gaseous VCpF, name: (cyclopentadienyl)fluorovanadium
functional: r2SCAN-D4//ωB97X-D3(BJ)
remark: not checked against measurements
vertical ionization energy: 7.41 eV
adiabatic ionization energy: 7.24 eV

the reaction Si3H8* → SiH3SiH2SiH2* + H* on Si-terminated NiSi2(111) precovered with 15.6 Ni per nm², 1.15 nm² cell
functional: rev-vdW-DF2
remark: this method missed its lab check on clean surfaces' barriers; an adsorbate has partly split; an adsorbed state may be short-lived
reverse activation barrier from the separately adsorbed products: 0.78 eV

NbOI₂-structured monolayer NbOCl₂, biaxial strain of -2%, optimized from a polar starting geometry
functional: r²SCAN
remark: the same calculation in r2SCAN+rVV10 missed its lab check
polar displacement of the metals along the metal-oxygen chain axis: 0.047 Å

pristine (001) facet of monoclinic-phase ZrO₂, ordered monolayer of the thiol C6H6S (R-SH → RS* + H*, R = phenyl, H* on a surface anion), packing density 3.73 molecules/nm², 1 per supercell
functional: BEEF-vdW on rev-vdW-DF2 geometries
remark: not checked against measurements; the surface may rebuild to a lower form
reaction energy per molecule (from the uncoated surface and the gas, negative if favourable): -0.93 eV